According to HSE06+D3(BJ), Th2S2SeH2 (R-3m) has an electron effective mass of 0.62 electron masses. At the r²SCAN+rVV10 level, a sheet of TeAsCl (P63mc) (2 layers) shows an electron effective mass of 0.20 electron masses. According to N12, GaRbSbH (P3m1) has an electron effective mass of 0.05 electron masses. According to PBEsol, MgPbAsO4Cl (C2/c) has an electron effective mass of 1.54 electron masses.